Computed values

formula & symmetry & system & method & remark & energy of formation [eV per atom] & experiment \\
\hline
LuYTa₂O₈ & P2 & - & MACE-MPA-0 (machine-learned potential) & - & -3.4 & - \\
Mg2SbCl & P3m1 & - & DFT-PBEsol & - & -0.8 & - \\
Ga₄PAs₂Sb & Pmm2 & - & DFT (LDA) & doubtful: it includes the strain energy of another functional's geometry & -0.3 & - \\
Ca₄AlGa₃Si₄H₄ & P3m1 & - & DFT-PBEsol & - & -0.4 & - \\
ZrTiN₂ & P4/mmm & - & DFT (LDA) & - & -2.2 & - \\
Zintl phase NaIn & - & - & DFT-PBE & - & -0.2 & - \\
Mg3Zn5O8 & Pm & Pm order with 46% unlike pairs & RPBE & doubtful: it includes the strain energy of another functional's geometry & -1.7 & - \\
WTiO₄ & Pnc2 & - & DFT-r2SCAN & doubtful: it includes the strain energy of another functional's geometry & -2.6 & - \\
ScPb₂TaO₆ & C2/m & - & DFT-r2SCAN & - & -2.6 & - \\
Ti2CN & Pmm2 & - & TPSS & doubtful: it includes the strain energy of another functional's geometry & -1.4 & - \\
Cd₃In₂GeO₈ & Cm & - & revPBE+D3(BJ) & doubtful: it includes the strain energy of another functional's geometry & -1.3 & - \\
zincblende niobium mononitride & - & - & PET-OMat-S (machine-learned potential) & - & -0.7 & NbN (ε, hexagonal, P63/mmc): formation enthalpy -236.6 kJ/mol \\